DFT results

Within r2SCAN, Al5 Co1 Ir4 [P4/mmm] (+2.4% biaxial strain in the (001) plane, other dimensions held) (remark: doubtful: two programs disagree under PBEsol) is found to have an energy relative to the unstrained cell of 24.41 meV/atom. Within PBEsol, Mo1 Sn1 V2 [Ama2] (+0.75% biaxial strain in the (010) plane) is found to have an energy relative to the unstrained cell of 1.543 meV/atom and a mean in-plane stress, positive in tension of 2.257 GPa. As2 In3 P1 [Imm2] (+1.6% biaxial strain in the (001) plane, other dimensions held) was studied in r2SCAN, where its energy relative to the unstrained cell equals 5.655 meV/atom and its mean in-plane stress, positive in tension equals 1.996 GPa. Within PET-OMat-S (machine-learned potential), Mn2 Pb3 Sn1 [Fmm2] (+2.4% biaxial strain in the (001) plane, other dimensions held) is found to have an energy relative to the unstrained cell of 7.094 meV/atom and a mean in-plane stress, positive in tension of 1.881 GPa. Ag4 O8 Si1 Sn1 Zn2 [P1] (-2.4% biaxial strain in the (100) plane, other dimensions held) was studied in r2SCAN, where its energy relative to the unstrained cell equals 12.78 meV/atom and its mean in-plane stress, positive in tension equals -6.059 GPa. Mg6 O8 Sn1 [Fm-3m] (-1.5% biaxial strain in the (001) plane) was studied in MACE-MPA-0 (machine-learned potential), where its energy relative to the unstrained cell equals 3.398 meV/atom and its mean in-plane stress, positive in tension equals -3.446 GPa. Within Stillinger-Weber (force field), Hg4 S1 Se1 Te6 Zn4 [P1] (+3.6% biaxial strain in the (001) plane, other dimensions held) is found to have an energy relative to the unstrained cell of 26.96 meV/atom and a mean in-plane stress, positive in tension of 3.872 GPa. C5H9NO6S [P-1] (+3% uniaxial strain along [001], other dimensions held) was studied in PET-OMAD-S+D3(BJ) (machine-learned potential), where its energy relative to the unstrained cell equals 1.115 meV/atom and its uniaxial stress, positive in tension equals 1.260 GPa. Within LDA, Hf1 O4 Sn1 [Pmn2_1] (+3% uniaxial strain along [001], other dimensions held) is found to have an energy relative to the unstrained cell of 8.521 meV/atom and a uniaxial stress, positive in tension of 7.352 GPa. Cr1 Ir1 Ti1 Zn1 [F-43m] (-2% uniaxial strain along [001]) was studied in PET-OMat-S (machine-learned potential), where its energy relative to the unstrained cell equals 2.675 meV/atom and its uniaxial stress, positive in tension equals -3.047 GPa. indium disilicate (In2Si2O7) [P2_1/m] (+0.75% uniaxial strain along [100]) was studied in r2SCAN, where its energy relative to the unstrained cell equals 0.249 meV/atom and its uniaxial stress, positive in tension equals 1.071 GPa. Sc2PSe [Pmmn] (+1.5% biaxial strain in the (001) plane, other dimensions held) was studied in PET-OMat-S (machine-learned potential), where its energy relative to the unstrained cell equals 5.579 meV/atom and its mean in-plane stress, positive in tension equals 2.921 GPa. Within r2SCAN, Hf4MoWPb2 [P4/mmm] (+3% biaxial strain in the (100) plane) (remark: doubtful) is found to have an energy relative to the unstrained cell of 16.08 meV/atom. Within SevenNet-l3i5 (machine-learned potential), Ta2O5 [C2/m] (-2.4% uniaxial strain along [100]) (remark: doubtful: it relaxed to a cell whose proportions differ from the given one's by over 8%) is found to have an energy relative to the unstrained cell of 1.082 meV/atom and a uniaxial stress, positive in tension of -0.774 GPa. Within r2SCAN, Ag5 Cu1 [Cmmm] (-1.5% biaxial strain in the (001) plane) is found to have an energy relative to the unstrained cell of 2.601 meV/atom and a mean in-plane stress, positive in tension of -1.583 GPa. Within PBEsol, Co3 Cr1 S4 [P-43m] (-1% biaxial strain in the (001) plane) is found to have an energy relative to the unstrained cell of 1.703 meV/atom and a mean in-plane stress, positive in tension of -1.593 GPa.